## La3Si (lanthanum silicide) in Cmcm, (170) face
DFT-r2SCAN results
work function φ: 3.26 eV

## Hf3Ti3C2N3 in P21/m, (10-1) surface
DFT-r2SCAN results
work function φ: 3.13 eV

## Cu3Au-type MgPt3, (111) face
DFT-PBEsol results
work function φ: 4.91 eV

## Ti14Nb5O4N17 in P-1, (12-2) surface
DFT-r2SCAN results
work function φ: 2.87 eV

## Ge13 K3 Si4 in Fd-3m, (111) face
DFT-r2SCAN results
work function φ: 3.72 eV

## N8 O2 Sc2 Zr7 in R-3m, (0001) face
DFT-r2SCAN results
work function φ: 5.07 eV

## SrIrSi4 in Pmma, (201) surface
DFT-PBEsol results
work function φ: 3.21 eV

## La3RhC4 (lanthanum rhodium carbide) in C2/m, (111) face
DFT-r2SCAN results
work function φ: 2.70 eV

## CaYAl in P63/mmc, (320) surface
DFT-r2SCAN results
work function φ: 3.06 eV

## Zr3Mo2Ga3B in P63/mcm, (0001) surface
DFT-PBEsol results
work function φ: 4.07 eV

## intermetallic Pd3AgSn4 in P63/mmc, (11-20) face
DFT-r2SCAN results
work function φ: 4.23 eV

## Zr3Zn2Si3 (zirconium zinc silicide) in Pmma, (001) face
DFT-r2SCAN results
work function φ: 3.96 eV

## intermetallic TiRe2 in I4/mmm, (110) face
DFT-r2SCAN results
work function φ: 4.64 eV

## intermetallic NbGa2Al in I-4m2, (112) face
DFT-r2SCAN results
work function φ: 4.27 eV

## La2Sc3O7 (lanthanum scandium oxide) in C2/m, (20-3) face
DFT-r2SCAN results
work function φ: 3.06 eV

## intermetallic Mg2PtIn in P63/mmc, (0001) face
DFT-r2SCAN results
work function φ: 3.32 eV